DFT results

At the B3PW91 level, MoS₂ [No. 187] shows a calculated band-gap energy of 1.97 eV.
At the r2SCAN level, Sr₂ZnO₃ [No. 164] shows a calculated band-gap energy of 3.08 eV.
At the TASK level, Hf₃PtS₇Se [No. 156] shows a calculated band-gap energy of 1.33 eV.
As measured, unstrained S (orthorhombic, Fddd) has a band gap of 2.6 eV. At the revM06 level, S [No. 14] (-1% (010) biaxial strain) shows a calculated band-gap energy of 4.95 eV.
At the HSE06+D3 level, C6H8N2 [P21/c] shows a calculated band-gap energy of 4.10 eV.
According to PBE0, ordered W₀.₇₅Mo₀.₂₅O₃ [No. 107] (+2.4% uniaxial deformation along [100]) has a calculated band-gap energy of 2.08 eV.
At the rMS-RPBEl level, MnRhAs [P-62m] (spins parallel) shows a calculated band-gap energy of 0.00 eV.
According to HSE06, Rb₂LiMnH₆ [No. 164] has a calculated band-gap energy of 2.86 eV.
At the evGW0@r2SCAN level, Co4P6N12S [I-43m] (remark: not the ground state) shows a calculated band-gap energy of 4.38 eV.
According to r2SCAN+rVV10, ordered Cu₃Sn₀.₅Ge₀.₅ [No. 123] has a calculated band-gap energy of 0.00 eV.
At the HSE06 level, Ti4MoGeSi2 [Imm2] shows a calculated band-gap energy of 0.00 eV.
At the HSE06 level, Lu3Cu3SeS5 [P31m] shows a calculated band-gap energy of 2.49 eV.
According to HSE06, CaZrN₂ [No. 166] has a calculated band-gap energy of 1.40 eV.
At the PBEsol+DMFT level, MnCo₂Al₂Ga₂ [No. 42] shows a calculated band-gap energy of 0.00 eV.
According to HSEsol, TiZn₂Al₅ [No. 12] has a calculated band-gap energy of 0.00 eV.
At the PBEsol+DMFT level, NbWCo₁₀ [No. 149] (at 4.5 GPa) shows a calculated band-gap energy of 0.00 eV.